Calculated properties

r2SCAN run on trigonal CaMg2(PO4)2 (P-3, trigonal) finished: incompressibility = 90 GPa
HSE06 run on orthorhombic BaIn4Se7 (Pmn2_1, orthorhombic) finished: theoretical band gap Eg = 2.12 eV